Simulation summary

Crystal  Symmetry  Functional  Calculated energy band gap [eV]  measured
CsBa2As5  Cmc2_1, orthorhombic  HSE06  1.03  -
Si2BP  I-42d  HSEsol  0.85  -
Cu2VO3(PO4)  Cm, monoclinic  r2SCAN+U+rVV10  1.85  -
HfCd7Sb16  I222  HSE06  0.00  -
Ba15CrP48  P1, triclinic  HSE06  1.21  -
NiAs-type PtSb  -  r²SCAN  0.00  band gap 0 eV (B8_1, a metal, no gap)
RuPS  P2_1/c, monoclinic  HSE06  1.24  -
AuRu11O48  P1, triclinic  HSE06  2.02  -
NaTa3O8  C2/c, monoclinic  DD-r2SCANH with spin-orbit coupling  5.78  -
NaInTe2  I4/mcm, tetragonal  an optimally tuned hybrid with spin-orbit coupling  1.50  -
Pb27Ti2WO33  P1, triclinic  HSE06  0.00  -
LiAlO2  I41/amd  HSE06  8.11  -